SiH(GeH3)(OH)-GeH3 + HF2⁻ + NH4⁺ reaction (aqueous, Si-Ge cleavage, SiGe cluster model), 3 further explicit waters, etchant at 1 mol/L, its parts already together, associative path by r2SCAN-D4/SMD//B3LYP-D4 (remark: this method missed its lab check) → reactant-complex free energy at 25 °C, referenced to the free reactants 18.0 kJ mol⁻¹, activation free energy from the separated reactants to the first transition state (Si–F bond formation) at 25 °C 52.5 kJ mol⁻¹, Gibbs energy change from the separated reactants to the first intermediate (adduct) at 25 °C 30.3 kJ mol⁻¹, Gibbs free energy of TS2 (Si–Ge bond cleavage) relative to the separated reactants at 25 °C 52.0 kJ mol⁻¹, G_rel of intermediate 2 after bond scission and attachment of a new group to the center (25 °C, reference: separated reactants) 36.9 kJ mol⁻¹, Gibbs free energy of TS3 (3 H transfers) relative to the separated reactants at 25 °C 31.9 kJ mol⁻¹
(101) surface of α-cristobalite SiO2 with 4.9 Q³ silanols/nm², band of the symmetric Hf-N stretch of N bonded to two C and Hf (mixed with the rock of CH3 bonded to N; symmetric N-C stretch of CH3 bonded to N; one mode per cell) at the reacting site after the step Mg-O-H* + Hf(NMe2)4 → Mg-O-Hf(NMe2)3* + HNMe2 (earlier: MgCp2 binds at O-H and loses Cp as CpH, then H2O replaces the grafted group's Cp with OH, releasing CpH), 1.6 nm² cell by PBEsol (remark: not checked against measurements; the product may have lower forms) → per-cell infrared absorption intensity for light polarized normal to the surface 11 km/mol
amorphous In-Ga oxide (In:Ga = 1:2), Ga atom (bonded to 6 O; to 5 O without the defect; 2.49 Å from the defect) at interstitial H (charge -1; as a hydroxyl; nearest metals Ga at 2.5 Å, Ga at 2.5 Å, Ga at 2.5 Å, Ga at 2.6 Å and In at 2.8 Å) by HSE06 on r2SCAN geometries (remark: such values missed their lab check; a learned potential made the glass; metals trap two of the electrons, and in HSE06 such forms are almost never as stable as charge +1; includes a lasting rearrangement of the glass) → C_Q (e²qQ/h) of ⁷¹Ga -19.9 MHz
Si(100)-(2×1), with one OH and one H on each dimer, and every OH on the same side of the row, C atom (in a molecule with no bond to the surface; bonded to 2 O and C) of intact adsorbed CF3COOH, coverage 0.85 per nm² by PBEsol ΔSCF on r2SCAN+rVV10 geometries (remark: not checked against measurements; the surface is metastable, as it has a lower form; at best metastable, as a reacted form is lower; less sure, as electrons probably drifted into a level that the hole pulls down; a charge-transfer final state, so the main line may lie higher) → C 1s XPS chemical shift referenced to the C atom bonded to C and 2 O in the free CF3COOH molecule -3.26 eV